Simulation summary

[HISS] near-interfacial F_i defect in an a-SiO2/a-InGaZnO4 stack, on the amorphous InGaZnO4 side of interface 2 at 1.7 Å, 1 Ga + 1 Zn neighbours in the +1 state and 1 In + 1 Zn in the -1 state (remark: one site in one model; includes a wider rearrangement of the stack; involves a charge at which the stack's own anions bond to each other; the defect moves or rebonds away from this site; its depth differs with its charge; the same calculation in HSE06 missed its lab check): transition level above valence band of amorphous InGaZnO4 (+1/-1) = 1.40 eV
[TASK] In_Hf point defect close to the interface of amorphous HfO2 on amorphous InGaZnO4, within a-HfO2, 0.4 Å beyond interface 1, first shell of 6 O (remark: one site in one model; a metastable level in HSE06; includes a wider rearrangement of the stack; involves a charge at which the stack's own anions bond to each other; not converged with the cell's size; the same calculation in HSE06 missed its lab check): transition level above valence band of amorphous InGaZnO4 (+1/0) = 0.80 eV
[TASK] oxygen vacancy with incorporated sulfur near the interface between amorphous Al2O3 and the amorphous InGaZnO4 beneath it, a-InGaZnO4 side of interface 1, d = 2.4 Å (remark: one site in one model; a metastable level in HSE06; the glass itself may hold the carrier; the passivant doesn't stay bonded at the defect; includes a wider rearrangement of the stack; the same calculation in HSE06 missed its lab check): transition level above valence band of amorphous InGaZnO4 (+5/+4) = 0.77 eV